r²SCAN run on BiCuO3 (space group Pnma) finished: stiffness coefficient c11 = 66.7 GPa, stiffness coefficient c12 = 33.0 GPa, stiffness coefficient c13 = 31.8 GPa, stiffness coefficient c22 = 103 GPa, stiffness coefficient c23 = 30.8 GPa, stiffness coefficient c33 = 53.0 GPa